Computed values

- TaMo8 (space group I4/mmm): PET-MAD-S 1.6 (machine-learned potential) ΔHf -0.06 eV per atom
- Hg2SeTe (space group Pmn21), (100) slab, slab thickness = 6.7 Å: mBEEF surface energy per unit area 0.14 J/m^2
- CsK2CoO2 (space group I4/mmm), Ba atom occupying a Cs lattice site (Ba_Cs), on 1 of 5 sublattice sites: r2SCAN+rVV10 (remark: doubtful) total spin moment per cell 9.002 μ_B
- Ti10Al3Sb3 (space group P-62m), neutral Ar at an interstitial site (Ar_i), 32-atom host supercell: DFT (PBEsol) electronic density of states near the Fermi level (within about 0.4 eV) 0.787 states/eV per atom